[r²SCAN] Ba3O9PbTi2 (P-3m1, trigonal): cell length a = 5.774 Å, lattice parameter c = 7.090 Å
[r²SCAN] BPd6Y2 (R-3m, rhombohedral): V/N = 16.2 A^3/atom
[r²SCAN] (11-20) In2La3Zn surface (P-3m1, trigonal), thickness t = 8.1 Å: mean nearest-neighbor separation = 3.284 Å, slab thickness between the outermost nuclei = 6.128 Å, shortest nearest-neighbor distance = 3.146 Å
[HSE] MgAg8Sn2 (P-1): density of states within about 0.4 eV of the Fermi energy = 0.242 states/eV per atom
[r²SCAN] BaLaO (P4/nmm), Gd substituting for La, 1 in 8 (remark: doubtful: the cell isn't fully relaxed): substitution energy E_sub = -1.01 eV
[HSE] GaSn2Y2 (C2/m, monoclinic): density of states within about 0.4 eV of the Fermi energy = 0.418 states/eV per atom
[HSEsol] ZrTi3Ge2 (I4mm), (100) surface, 7.4 Å film: calculated VBM–CBM gap = 0.00 eV
[HSEsol] Ti3Ta3Si4 (C2), neutral Ti vacancy (site 1 of 2), 30-atom cell: density of states within about 0.4 eV of the Fermi energy = 0.346 states/eV per atom
[optB88-vdW] Al3Ga2InSb6 (Cm, monoclinic): calculated widest band gap in the vicinity of the Fermi level = 0.252 eV, calculated energy gap between occupied and unoccupied states = 0.252 eV
[DFT-LDA] Ni2P2Sc (I4/mmm, tetragonal), Vac_Ni[0] center, relative to the pure elements, supercell of 25 atoms (remark: doubtful: it includes the strain energy of another functional's geometry): formation energy = 1.05 eV
[HISS] (010) As4Ca5P4 surface (C2/m, monoclinic), thickness t = 18.1 Å: conduction band minimum below the vacuum level = 2.10 eV
[GGA-PBEsol] FeInZr2 (P4/mmm, tetragonal): ΔHf = -0.26 eV per atom
[r2SCAN+rVV10] AgCuNiSn (R-3m, rhombohedral), Vac_Sn[0] center (next to 2 Cu and 6 Ni), relative to the pure elements, supercell of 32 atoms: formation energy = 1.22 eV
[r²SCAN] Pt2PdSi4 (R-3m), neutral Si interstitial, 28-atom cell: maximum host-atom displacement Δr_max = 2.000 Å
[r²SCAN] Hf2MgN4Zn (C2, monoclinic): threshold energy for strong absorption (10 per micrometer) = 3.898 eV, R at 589 nm = 19.02 %, n at 589 nm = 2.547, k at 589 nm = 0.000, n at 193 nm = 2.612, k at 193 nm = 1.867
[PET-OMat-S (machine-learned potential)] Fe2MnNi2 (R-3m, rhombohedral): K0 = 152 GPa
[GGA-PBEsol] AuSn3Sr3 (P-1, triclinic), Vac_Sn[0] center (next to 1 Au and 1 Sn), 28-atom host supercell: density of states within about 0.4 eV of the Fermi energy = 0.380 states/eV per atom
[rVV10] Si9Sn (I-4, tetragonal), Vac_Si[0] center (site 2 of 3), 30-atom supercell, Sn-rich conditions (remark: doubtful: it includes the strain energy of another functional's geometry): formation energy = 2.58 eV
[HSE] (11-20) La2PtSe surface (P63/mmc, hexagonal), thickness t = 4.1 Å (remark: doubtful: this k-mesh is coarse for a metal): conduction band minimum below the vacuum level = 3.03 eV
[r²SCAN] (110) BrIKRb surface (P4/mmm, tetragonal), thickness t = 3.5 Å: mean nearest-neighbor separation = 3.499 Å, slab thickness between the outermost nuclei = 0.000 Å, shortest nearest-neighbor distance = 3.499 Å
[GGA-PBEsol] AuBi2Pd3Sb6 (R-3, rhombohedral), Vac_Bi[0] center, relative to the pure elements, supercell of 48 atoms: formation energy = 1.35 eV
[GGA-PBEsol] RhPd3 (I4/mmm) (remark: doubtful: the average over energy may be far from the value at the Fermi level itself, and can even change the other way): density of states within about 0.2 eV of the Fermi energy = 1.844 states/eV per atom
[r²SCAN] N7PTi5Zr3 (C2, monoclinic), dopants far apart: density of states within about 0.4 eV of the Fermi energy = 0.419 states/eV per atom
[SOGGA] Ru12Si7Zr2 (P-6, hexagonal): density of states within about 0.4 eV of the Fermi energy = 0.810 states/eV per atom